Simulation summary

transition-state theory on optB88-vdW//r2SCAN+rVV10 run on pristine Mo(110), reaction GaMe3 → C3H8Ga* + H* (by C-H scission; GaMe3 = trimethylgallium), 1.12 nm² cell, gas at 10 Pa (remark: r2SCAN+rVV10 missed its lab check on sticking probabilities; a lower, reacted state exists; with estimated vibrations) finished: Arrhenius activation energy for reaction from the adsorbed state (250 °C) = 0.50 eV, log10 of the rate constant from the adsorbed state in s⁻¹ at 250 °C = 9.2, decadic logarithm of the reverse reaction rate constant, k in s⁻¹, at 250 °C = 4.3, log10 of the fraction of impinging molecules that react at 250 °C = 0.0
a collision-limit estimate on PBE0-D3(BJ) run on gas-phase reaction In(dmp) → In + dmp, dmp: 3-dimethylaminopropyl (remark: not checked against measurements; spin-orbit coupling is treated only roughly) finished: log10(k∞,max/s⁻¹) at 200 °C = -8.3, log10(k∞,max/s⁻¹) at 300 °C = -3.9, log10(k∞,max/s⁻¹) at 400 °C = -0.7